First-principles data

a-In–Ga–Zn–O with cation ratio In:Ga:Zn = 3:2:1, In atom (bonded to 6 O; 3.97 Å from the defect) at an O vacancy holding one H (charge +1; as H on metal; the missing O was bonded to 2 In, 1 Ga and 1 Zn; nearest metals In at 2.0 Å, In at 2.1 Å, Ga at 2.7 Å, Zn at 2.9 Å and Zn at 3.0 Å) | DFT (r2SCAN) (remark: such values missed their lab check, which had only other elements; a learned potential made the glass) | ¹¹⁵In quadrupole coupling C_Q (eQV_zz/h): -182 MHz | ηQ: 0.28
amorphous oxide of In and Ga in the atomic ratio 3:1, In atom (bonded to 6 O at 2.13 to 2.33 Å), quenched structure 7, no defects | HSE06 on r2SCAN geometries (remark: such values missed their lab check, which had only other elements; a learned potential made the glass; the sign means little, as η is near 1) | ¹¹⁵In quadrupole coupling C_Q (eQV_zz/h): 217 MHz
amorphous oxide of In and Ga in the atomic ratio 1:2, In atom (bonded to 6 O at 2.00 to 2.61 Å), quenched structure 7, no defects | DFT (r2SCAN) (remark: such values missed their lab check, which had only other elements; a learned potential made the glass) | ¹¹⁵In quadrupole coupling C_Q (eQV_zz/h): -352 MHz | ηQ: 0.08
a-In–Ga–Zn–O with cation ratio In:Ga:Zn = 4:1:1, In atom (with a share of the trapped electrons; neighbours O at 2.12, 2.32, 2.41, 2.41, 2.53 and 2.64 Å; nearest metal In at 2.87 Å; 2.83 Å from the defect) at interstitial H (charge -1; as a hydroxyl; nearest metals In at 2.5 Å, In at 2.5 Å, Zn at 2.5 Å, In at 2.8 Å and In at 3.0 Å) | DFT (r2SCAN) (remark: such values missed their lab check, which had only other elements; a learned potential made the glass; metals trap two of the electrons, and in HSE06 such forms are almost never as stable as charge +1; includes a lasting rearrangement of the glass) | ¹¹⁵In quadrupole coupling C_Q (eQV_zz/h): -353 MHz | ηQ: 0.23
amorphous In-Ga oxide (In:Ga = 2:1), In atom (bonded to 6 O at 2.11 to 2.25 Å), defect-free, quenched sample 6 | HSE06 on r2SCAN geometries (remark: such values missed their lab check, which had only other elements; a learned potential made the glass) | ¹¹⁵In quadrupole coupling C_Q (eQV_zz/h): 46 MHz
amorphous oxide of In and Zn in the atomic ratio 5:1, In atom (bonded to 5 O; 3.48 Å from the defect) at an O vacancy (charge 0; the missing O was bonded to 3 In; nearest metals In at 1.7 Å, In at 1.8 Å, In at 2.1 Å, In at 3.5 Å and In at 3.8 Å) | DFT (r2SCAN) (remark: such values missed their lab check, which had only other elements; a learned potential made the glass; it may ionize in a larger cell) | ¹¹⁵In quadrupole coupling C_Q (eQV_zz/h): -422 MHz | ηQ: 0.37
amorphous oxide of In and Zn in the atomic ratio 1:1, In atom (bonded to 5 O; to 4 O without the defect; 2.66 Å from the defect) at interstitial H (charge +1; as a hydroxyl; nearest metals Zn at 2.2 Å, In at 2.6 Å, In at 2.7 Å, In at 2.7 Å and In at 2.9 Å) | DFT (r2SCAN) (remark: such values missed their lab check, which had only other elements; a learned potential made the glass) | ¹¹⁵In quadrupole coupling C_Q (eQV_zz/h): -342 MHz | ηQ: 0.72
a-In–Ga–Zn–O with cation ratio In:Ga:Zn = 2:1:1, In atom (bonded to 4 O; 3.46 Å from the defect) at an O vacancy (charge 0; the missing O was bonded to 3 In and 1 Zn; nearest metals Zn at 1.5 Å, In at 2.1 Å, In at 2.1 Å, In at 2.6 Å and In at 3.5 Å) | LAK on r2SCAN geometries (remark: such values missed their lab check, which had only other elements; a learned potential made the glass; it may ionize in a larger cell) | ¹¹⁵In quadrupole coupling C_Q (eQV_zz/h): -282 MHz
amorphous In2O3, In atom (bonded to 5 O; 3.52 Å from the defect) at interstitial H (charge -1; as a hydroxyl; nearest metals In at 2.5 Å, In at 2.7 Å, In at 2.9 Å, In at 2.9 Å and In at 3.1 Å) | HSE06 on r2SCAN geometries (remark: such values missed their lab check, which had only other elements; a learned potential made the glass; the structure isn't a minimum in HSE06; it may ionize in a larger cell; metals trap two of the electrons, and in HSE06 such forms are almost never as stable as charge +1) | ¹¹⁵In quadrupole coupling C_Q (eQV_zz/h): -171 MHz
a-In–Ga–Zn–O with cation ratio In:Ga:Zn = 10:1:1, In atom (bonded to 5 O; 3.98 Å from the defect) at interstitial H (charge -1; as H on metal; nearest metals Zn at 1.9 Å, Ga at 2.0 Å, In at 2.1 Å, In at 3.1 Å and In at 3.1 Å) | HSE06 on r2SCAN geometries (remark: such values missed their lab check, which had only other elements; a learned potential made the glass; usually not the lowest form at this charge) | ¹¹⁵In quadrupole coupling C_Q (eQV_zz/h): 172 MHz
amorphous oxide of In and Zn in the atomic ratio 2:1, In atom (bonded to 4 O; to 5 O without the defect; 2.03 Å from the defect) at an O vacancy (charge +2; the missing O was bonded to 3 In; nearest metals In at 2.0 Å, In at 2.5 Å, In at 3.4 Å, In at 3.5 Å and In at 3.7 Å) | DFT (r2SCAN) (remark: such values missed their lab check, which had only other elements; a learned potential made the glass) | ¹¹⁵In quadrupole coupling C_Q (eQV_zz/h): 350 MHz | ηQ: 0.57
a-In–Ga–Zn–O with cation ratio In:Ga:Zn = 5:1:6, In atom (with a share of the trapped electrons; neighbours O at 2.10, 2.32, 2.35, 2.39 and 2.47 Å; nearest metal Zn at 2.72 Å; 2.86 Å from the defect) at interstitial H (charge -1; as a hydroxyl; nearest metals Zn at 2.6 Å, In at 2.7 Å, Ga at 2.8 Å, In at 2.9 Å and In at 2.9 Å) | DFT (r2SCAN) (remark: such values missed their lab check, which had only other elements; a learned potential made the glass; it may ionize in a larger cell; metals trap two of the electrons, and in HSE06 such forms are almost never as stable as charge +1) | ¹¹⁵In quadrupole coupling C_Q (eQV_zz/h): -384 MHz | ηQ: 0.07